With r2SCAN, we obtain for an In atom (bonded to 4 O; to 5 O without the defect; 2.51 Å from the defect) at an O vacancy holding one H (charge -1; as H on metal; the missing O was bonded to 4 In; nearest metals In at 1.9 Å, In at 2.0 Å, In at 2.5 Å, In at 2.7 Å and Ga at 3.6 Å) in low-density amorphous structure of InGaZnO4 at 5.53 grams per cubic centimetre (remark: such values missed their lab check, which had only other elements; a learned potential made the glass; metals trap two of the electrons, and in HSE06 such forms are almost never as stable as charge +1; includes a lasting rearrangement of the glass) a ¹¹⁵In NMR quadrupolar coupling parameter C_Q of 274 MHz and a quadrupole asymmetry parameter η of 0.31. Calculations on an In atom (with a share of the trapped electrons; neighbours O at 2.15, 2.15 and 2.38 Å; nearest metal In at 3.22 Å; 2.46 Å from the defect) at an O vacancy holding one H (charge -1; as H on metal; the missing O was bonded to 2 In and 1 Ga; nearest metals Ga at 1.9 Å, In at 2.2 Å, In at 2.5 Å, In at 3.5 Å and In at 3.7 Å) in amorphous oxide with a metal composition of In:Ga:Zn = 3:1:1 with HSE06 on r2SCAN geometries (remark: such values missed their lab check, which had only other elements; a learned potential made the glass; it may ionize in a larger cell; metals trap two of the electrons, and in HSE06 such forms are almost never as stable as charge +1; the sign means little, as η is near 1) yield a ¹¹⁵In NMR quadrupolar coupling parameter C_Q of -294 MHz and a quadrupole asymmetry parameter η of 0.97. With LAK on r2SCAN geometries, we obtain for an In atom (neighbours O at 2.05, 2.07, 2.15, 2.21 and 2.33 Å; nearest metal In at 3.16 Å; 2.75 Å from the defect) at interstitial H (charge +1; as a hydroxyl; nearest metals Ga at 2.5 Å, Zn at 2.6 Å, In at 2.7 Å, Zn at 2.8 Å and In at 3.0 Å) in amorphous oxide with a metal composition of In:Ga:Zn = 2:1:1 (remark: such values missed their lab check, which had only other elements; a learned potential made the glass; includes a lasting rearrangement of the glass; the sign means little, as η is near 1) a ¹¹⁵In NMR quadrupolar coupling parameter C_Q of 198 MHz and a quadrupole asymmetry parameter η of 0.98. Calculations on an In atom (bonded to 6 O at 2.10 to 2.30 Å) in amorphous indium gallium oxide with an atomic In:Ga ratio of 3:1 (quenched, defect-free, sample ID 4) with HSE06 on r2SCAN geometries (remark: such values missed their lab check, which had only other elements; a learned potential made the glass; the sign means little, as η is near 1) yield a ¹¹⁵In NMR quadrupolar coupling parameter C_Q of 210 MHz. With HSE06 on r2SCAN geometries, we obtain for an In atom (bonded to 6 O at 2.13 to 2.29 Å) in amorphous oxide with a metal composition of In:Ga:Zn = 3:2:1 (quenched, defect-free, sample ID 2) (remark: such values missed their lab check, which had only other elements; a learned potential made the glass) a ¹¹⁵In NMR quadrupolar coupling parameter C_Q of 149 MHz. With HSE06 on r2SCAN geometries, we obtain for an In atom (bonded to 6 O at 2.09 to 2.26 Å) in amorphous oxide with a metal composition of In:Ga:Zn = 4:2:3 (quenched, defect-free, sample ID 1) (remark: such values missed their lab check, which had only other elements; a learned potential made the glass) a ¹¹⁵In NMR quadrupolar coupling parameter C_Q of -70 MHz. With LAK on r2SCAN geometries, we obtain for an In atom (neighbours O at 2.06, 2.09, 2.12, 2.15 and 2.39 Å; nearest metal In at 3.29 Å; 2.2 Å from the defect) at an O vacancy (charge +2; the missing O was bonded to 2 In and 1 Ga; nearest metals In at 2.2 Å, In at 2.2 Å, Ga at 2.3 Å, Ga at 3.5 Å and Ga at 3.5 Å) in amorphous indium gallium oxide with an atomic In:Ga ratio of 1:1 (remark: such values missed their lab check, which had only other elements; a learned potential made the glass) a ¹¹⁵In NMR quadrupolar coupling parameter C_Q of -188 MHz and a quadrupole asymmetry parameter η of 0.57. With r2SCAN, we obtain for an In atom (bonded to 5 O at 2.09 to 2.16 Å) in amorphous In-Ga-Zn oxide (In:Ga:Zn = 1:1:2) (defect-free, quenched sample 4) (remark: such values missed their lab check, which had only other elements; a learned potential made the glass) a ¹¹⁵In NMR quadrupolar coupling parameter C_Q of 296 MHz and a quadrupole asymmetry parameter η of 0.21. Calculations on an In atom (bonded to 6 O; 3.43 Å from the defect) at interstitial H (charge +1; as a hydroxyl; nearest metals In at 2.6 Å, Ga at 2.6 Å, In at 2.7 Å, Ga at 2.7 Å and Ga at 3.0 Å) in amorphous oxide with a metal composition of In:Ga:Zn = 2:2:1 with r2SCAN (remark: such values missed their lab check, which had only other elements; a learned potential made the glass) yield a ¹¹⁵In NMR quadrupolar coupling parameter C_Q of -140 MHz and a quadrupole asymmetry parameter η of 0.56. With r2SCAN, we obtain for an In atom (bonded to 6 O; 3.40 Å from the defect) at interstitial H (charge -1; as H on metal; nearest metals In at 1.8 Å, In at 2.0 Å, In at 2.2 Å, In at 3.0 Å and In at 3.4 Å) in amorphous-phase In2O3 (remark: such values missed their lab check, which had only other elements; a learned potential made the glass; usually not the lowest form at this charge; includes a lasting rearrangement of the glass) a ¹¹⁵In NMR quadrupolar coupling parameter C_Q of -155 MHz and a quadrupole asymmetry parameter η of 0.26. With HSE06 on r2SCAN geometries, we obtain for an In atom (bonded to 6 O at 2.12 to 2.35 Å) in amorphous In-Zn oxide (In:Zn = 1:1) (defect-free, quenched sample 2) (remark: such values missed their lab check, which had only other elements; a learned potential made the glass) a ¹¹⁵In NMR quadrupolar coupling parameter C_Q of 238 MHz. With r2SCAN, we obtain for an In atom (bonded to 6 O; 3.45 Å from the defect) at interstitial H (charge +1; as a hydroxyl; nearest metals In at 2.6 Å, In at 2.6 Å, In at 2.9 Å, In at 3.2 Å and Ga at 3.4 Å) in amorphous indium gallium oxide with an atomic In:Ga ratio of 2:1 (remark: such values missed their lab check, which had only other elements; a learned potential made the glass) a ¹¹⁵In NMR quadrupolar coupling parameter C_Q of 169 MHz and a quadrupole asymmetry parameter η of 0.62. Calculations on an In atom (with a share of the trapped electrons; neighbours O at 2.09, 2.25 and 2.32 Å; H at 2.21 Å; nearest metal In at 2.88 Å; 1.92 Å from the defect) at an O vacancy holding one H (charge -1; as H on metal; the missing O was bonded to 3 In; nearest metals In at 1.9 Å, In at 2.2 Å, In at 2.4 Å, In at 2.5 Å and Ga at 3.6 Å) in amorphous oxide with a metal composition of In:Ga:Zn = 5:1:6 with LAK on r2SCAN geometries (remark: such values missed their lab check, which had only other elements; a learned potential made the glass; it may ionize in a larger cell; metals trap two of the electrons, and in HSE06 such forms are almost never as stable as charge +1; includes a lasting rearrangement of the glass) yield a ¹¹⁵In NMR quadrupolar coupling parameter C_Q of -382 MHz and a quadrupole asymmetry parameter η of 0.50. Calculations on an In atom (with a share of the trapped electrons; neighbours O at 2.08, 2.11, 2.24 and 2.27 Å; nearest metal In at 2.81 Å; 5.21 Å from the defect) at interstitial H (charge -1; as a hydroxyl; nearest metals In at 2.6 Å, In at 2.6 Å, Ga at 2.7 Å, Zn at 2.8 Å and In at 3.1 Å) in amorphous oxide with a metal composition of In:Ga:Zn = 3:1:2 with r2SCAN (remark: such values missed their lab check, which had only other elements; a learned potential made the glass; it may ionize in a larger cell; metals trap two of the electrons, and in HSE06 such forms are almost never as stable as charge +1) yield a ¹¹⁵In NMR quadrupolar coupling parameter C_Q of 297 MHz and a quadrupole asymmetry parameter η of 0.69. With HSE06 on r2SCAN geometries, we obtain for an In atom (bonded to 5 O; 2.76 Å from the defect) at interstitial H (charge +1; as a hydroxyl; nearest metals In at 2.4 Å, In at 2.8 Å, In at 2.8 Å, In at 2.9 Å and Ga at 3.0 Å) in amorphous In-Ga-Zn oxide (In:Ga:Zn = 4:1:1) (remark: such values missed their lab check, which had only other elements; a learned potential made the glass) a ¹¹⁵In NMR quadrupolar coupling parameter C_Q of -211 MHz. Calculations on an In atom (bonded to 6 O at 2.10 to 2.32 Å) (the higher in coupling of 2 such) in amorphous oxide with a metal composition of In:Ga:Zn = 10:1:1 (quenched, defect-free, sample ID 2) with LAK on r2SCAN geometries (remark: such values missed their lab check, which had only other elements; a learned potential made the glass) yield a ¹¹⁵In NMR quadrupolar coupling parameter C_Q of 135 MHz. With LAK on r2SCAN geometries, we obtain for an In atom (bonded to 6 O; 2.61 Å from the defect) at interstitial H (charge +1; as a hydroxyl; nearest metals In at 2.6 Å, Zn at 2.6 Å, In at 2.6 Å, In at 2.6 Å and In at 2.7 Å) in amorphous oxide with a metal composition of In:Ga:Zn = 5:1:3 (remark: such values missed their lab check, which had only other elements; a learned potential made the glass) a ¹¹⁵In NMR quadrupolar coupling parameter C_Q of -197 MHz.